{"formula": "amorphous TiO2 with 4.1 OH per nm²", "case": "reaction BuPO3H2* → BuPO3H2 at a full inhibitor layer of butylphosphonic acid (bound by BuPO3H2 + OH* → PC4H10O3* + H2O; 3.4 per nm²), 1.46 nm² cell", "xc": "ωB97M-V//r2SCAN+rVV10", "remark": "r2SCAN+rVV10 missed its lab check on layers' densities and losses; one patch of a glass that a learned potential made", "reaction energy (to the adsorbed products) [eV]": 1.31, "reaction energy (to the separated products) [eV]": 2.85, "desorption energy of the gaseous product [eV]": 1.54}